{"formula": "single ruthenium adatom on Ta(110) whose surface layer is a quarter W", "xc": "r2SCAN+rVV10", "remark": "the added element's arrangement is assumed", "distance to the nearest Ta atom (at the easiest hop's saddle) [Å]": 2.35, "height above the clean surface's outermost atom (at the easiest hop's saddle) [Å]": 1.77, "Bader charge (at the easiest hop's saddle) [e]": -0.81, "magnitude of its Hirshfeld spin moment (at the easiest hop's saddle) [μB]": 0.00}